Computed values

| Crystal | Symmetry | Case | Theory | Remark | Result |
|---|---|---|---|---|---|
| GaRbF3 | P1 | - | HSE06 | - | calculated largest energy gap near the Fermi level 6.091 eV; calculated HOMO-LUMO gap 6.091 eV |
| Zn8V | I4/mmm | - | WC | - | total magnetic moment per atom 0.14 μB/atom |
| CuRhTi | I4mm | - | LDA | - | near-Fermi-level density of states (DOS, window half-width ≈ 0.4 eV) 0.613 states/eV per atom |
| BiSn3Cu2Au2 | P3m1 | C_i^{×} defect, 32-atom supercell, referenced to the pure elements | PBEsol | doubtful | formation enthalpy 3.80 eV |
| (110)-oriented PdLiH surface | P4/mmm | film thickness 15.6 Å | HSE06 | - | E_vac − EF 3.36 eV |
| AlInPd2 | - | (110)-oriented film, thickness ≈ 9 Å, Zn substituted for the outermost Al | WC | doubtful | near-Fermi-level density of states (DOS, window half-width ≈ 0.2 eV) 0.411 states/eV per atom |
| (010)-oriented AlAg2Te3 surface | Cc | film thickness 13.3 Å | HISS | - | calculated band-gap energy 0.00 eV |
| Ga2MoTi3 | P4/mmm | Al_Ga defect, 1 out of 8 | PBEsol | - | substitution energy E_sub 0.27 eV |
| VMoSn3Te10 | Cm | - | LDA | doubtful: it includes the strain energy of another functional's geometry | formation energy from the elements -0.13 eV/atom |
| (100)-oriented AgMgBa surface | P4/nmm | film thickness 4.7 Å | r2SCAN | - | E_surf 0.51 J/m^2 |
| orthorhombic dimolybdenum carbide | - | - | BLYP | - | near-Fermi-level density of states (DOS, window half-width ≈ 0.4 eV) 0.592 states/eV per atom |
| (010)-oriented GaZnAgSe3 surface | Cm | film thickness 6.0 Å | SevenNet-0 (machine-learned potential) | - | E_surf 0.24 J/m^2 |
| (100)-oriented Al2In3P4As surface | Imm2 | film thickness 8.1 Å | PBEsol | - | E_surf 0.75 J/m^2 |
| Au2Mg2Ba2Si3Ge | C2 | - | LDA | doubtful: it includes the strain energy of another functional's geometry | formation energy from the elements -0.53 eV/atom |
| In3N2P | P1 | In_i^{×} defect, 24-atom supercell, referenced to the pure elements | HSE06 | - | formation enthalpy 4.07 eV |
| (10-10)-oriented AgMg3Ca2 surface | P63/mmc | film thickness 10.5 Å | LDA | - | E_vac − EF 3.18 eV |